Calculated properties

We ran RPBE//rev-vdW-DF2 on the reaction Ru(EtCp)(dmpd)* → Ru(dmpd)* + (EtCp)* on Ru(10-15) precovered with 11.8 H per nm² (1.69 nm² cell, dmpd: 2,4-dimethylpentadienyl) (remark: the barrier may be far too high, as the path may not begin at the reactant's lowest pose; DFT didn't follow the whole path) and found that its transition-state energy relative to the gas-phase reactant is 2.02 eV.